α-cristobalite SiO2(101) with 4.9 single silanols per nm², etch step (*CH2)SiF(CH3)2 + HF(g) → *CH3 + SiF2(CH3)2(g) (HF breaking the last Si-C back bond), 1.63 nm² cell; rev-vdW-DF2//r2SCAN+rVV10 (remark: not checked against measurements); adsorption energy E_ads before reaction (negative = exothermic): -0.34 eV; energy of reaction for infinitely separated reactants and products: -1.10 eV; ΔE_rxn from isolated reactants to adsorbed products (before desorption): -1.46 eV; desorption energy E_des of the volatile product: 0.36 eV
a-GaZnO (Ga:Zn = 5:1), Ga atom (with a share of the trapped electrons; neighbours O at 1.90, 1.95 and 1.96 Å; nearest metal Ga at 2.57 Å; 1.74 Å from the defect) at an O vacancy holding one H (charge -1; as H on metal; the missing O was bonded to 3 Ga; nearest metals Ga at 1.6 Å, Ga at 1.7 Å, Ga at 2.2 Å, Ga at 3.2 Å and Ga at 3.3 Å); r2SCAN (remark: a learned potential made the glass; metals trap two of the electrons); additional s electron count in the atom's sphere compared with its defect-free value: 0.12
copper solute at the Σ9 (114)[1-10] coincidence-site-lattice symmetric tilt boundary in bcc tungsten, most compressed W substitutional site, solute coverage 1/0.85 nm⁻²; r2SCAN (remark: this method missed its lab check); ΔE_seg (bulk W substitutional reference, negative = exothermic segregation): -1.26 eV
uncoated TiN(100) substrate, ordered monolayer of the alcohol C18H38O (R-OH → RO* + ½ H2, R = octadecyl), Γ = 3.74 molecules nm⁻², 1/cell; optB88-vdW on rev-vdW-DF2 geometries (remark: not checked against measurements); reaction energy per molecule relative to the uncoated surface and gas-phase molecules (negative = favorable): -3.49 eV
a single Au adatom on Ta(110) under 3% of biaxial tension; PBEsol (remark: not checked against measurements); adatom migration barrier for hopping in the most favorable direction: 0.414 eV
O/c-TaN(100) (cubic phase) with 5.2 O atoms nm⁻² adsorbed on the originally clean surface, reaction O(g) → O(surface), periodic surface cell, 0.77 nm² in area; r2SCAN+rVV10 (remark: not checked against measurements; a rebuilt layer, which a real surface needn't reach; the starting surface has a lower form); cumulative average reaction energy up to this coverage, starting from zero: -7.21 eV
Hf in No. 194, Cl diffusing interstitially; PBEsol on rescaled r2SCAN geometries (remark: not checked against measurements); activation energy for migration in the (001) plane neglecting zero-point energy: 1.85 eV; migration energy Em within the (001) plane including r2SCAN ZPE: 1.82 eV
cyclo[CH(SiH2)CHCHCHCH](ads) → cyclo[CH(SiH)CHCHCHCH](ads) + H(ads) on Si/Ti-terminated TiSi2(131) (C54 structure, axes a < b < c); RPBE//rev-vdW-DF2 (remark: an adsorbate has partly split); activation energy (Ea) relative to the adsorbed reactant state: 0.48 eV
reaction intermediate of PtF6 + SiCl4 → PtClF5 + SiCl3F (ligand exchange, gas phase), triplet, whose only reacting bonds are the old Pt-F and the new Si-F; ωB97M-V//ωB97X-D3(BJ) (remark: not checked against measurements; strong spin-orbit coupling is left out); relative enthalpy ΔH at 298 K (isolated reactants taken as zero): -103.0 kJ mol⁻¹
polar orthorhombic (Pca21) HfO2 with La on 6.25% of the cation sites and compensating vacancies on 1.56% of the O sites, (111) film at +1% biaxial strain, one quasi-random Hf30La2O63 cell, uniform polarization reversal through the tetragonal structure; r2SCAN+rVV10 (remark: not checked against measurements); ferroelectric switching barrier: 79.3 meV per formula unit; ΔE between final and initial polarization states, E_final − E_initial, with dopants kept on their original sites: 43.9 meV per formula unit; spontaneous polarization Ps (half the switched charge along c): 45.7 μC/cm2; out-of-plane spontaneous polarization: 26.3 μC/cm2
a-In–Ga–Zn–O with cation ratio In:Ga:Zn = 1:2:1, O atom (of a hydroxyl; neighbours Ga at 2.03 Å (which has 5 O), Zn at 2.04 Å (4 O), In at 2.16 Å (6 O); H at 0.994 Å; 0.99 Å from the defect) at interstitial H (charge +1; as a hydroxyl; nearest metals Zn at 2.4 Å, Ga at 2.5 Å, In at 2.7 Å, Zn at 2.8 Å and Zn at 2.9 Å), broadened by 1 eV, energy scale aligned to the experimental peak of ZnO; LAK with a full core hole on r2SCAN geometries (remark: such values missed their lab check; a learned potential made the glass); O K-edge onset energy (σ = 0.25 Mb): 534.28 eV; E_centroid (O K-edge XAS, 528–548 eV): 539.75 eV; O K-edge NEXAFS peak position (1st of 3): 536.9 eV; hν at the 2nd of 3 O K-edge absorption maxima: 538.4 eV; position of the 3rd of 3 oxygen K-edge X-ray absorption peaks: 540.8 eV
amorphous In-Ga oxide (In:Ga = 1:2), O atom (bonded to 1 In and 2 Ga; 3.95 Å from the defect) at interstitial H (charge -1; as a hydroxyl; nearest metals In at 2.5 Å, In at 2.5 Å, In at 2.5 Å, Ga at 2.9 Å and Ga at 3.1 Å); HSE06 on r2SCAN geometries (remark: such values missed their lab check; a learned potential made the glass; metals trap two of the electrons, and in HSE06 such forms are almost never as stable as charge +1; includes a lasting rearrangement of the glass); ¹⁷O quadrupole coupling constant (C_Q): 4.38 MHz
carbon substituting for oxygen near the interface of amorphous HfO2 on amorphous InGaZn4O7, z = 0.2 Å into amorphous HfO2, with z = 0 at interface 1; TASK (remark: one site in one model; includes a wider rearrangement of the stack; the same calculation in HSE06 missed its lab check); thermodynamic transition level ε(+4/0) relative to the valence band maximum of amorphous InGaZn4O7: 2.20 eV
NH2 adsorbed on fluorinated monoclinic ZrO2(001) with 7.5 bridging F per nm², coverage 0.93 × 10¹⁴ cm⁻², molecular state; r2SCAN+rVV10; shortest bond length between an N atom of the adsorbate and an Zr atom of the surface: 2.35 angstrom; shortest H-bond distance r(H···O), adsorbate N-H donor: 2.21 angstrom; largest N-H bond length change, adsorbed minus free molecule: -0.006 angstrom
the gas-phase dissociation MoCp(OH)2 → Mo(OH)2 + Cp; CCSD(T)//ωB97X-D3(BJ) (remark: not checked against measurements; a ground state's spin is unsure); BDE at 0 K: 3.67 eV
the reaction CH3OH* → CH3* + OH* on Rh(211) precovered with 1.7 acac per nm², 1.78 nm² cell, acac: acetylacetonate; r2SCAN+rVV10//rev-vdW-DF2 (remark: the same calculation in rev-vdW-DF2 missed its lab check on clean surfaces' barriers; the slab's lower magnetic state isn't used); activation energy (Ea) relative to the adsorbed reactant state: 1.68 eV; reverse activation energy relative to the separately adsorbed products: 2.47 eV; saddle-point energy with respect to the gaseous reactant: 0.46 eV